Calculated properties

Q: What does r2SCAN+U shifted to the HSE06 gap give for orthorhombic VErO₃?
A: The double refraction at long wavelengths is 0.080, the double refraction for 589 nm light is 0.144 and the absorption threshold for vertical transitions at α = 1 μm⁻¹ is 2.47 eV.